Simulation summary

cubic diamond (carbon), substitutional Ca, q = -1, 1 unpaired spin, defect density 1e20 cm⁻³, without phonon-carrier scattering by HSE06 (partly with r2SCAN force constants) + T-matrix and Boltzmann transport (remark: the same calculation in r2SCAN missed its lab check on dopants that give free carriers; leaves out scattering by the defect's spin or reorientation; from a small supercell, whose images affect the defect strongly) -> reduction in lattice thermal conductivity at 300 K 81 %, additional thermal resistivity at 300 K 1.6 m K/kW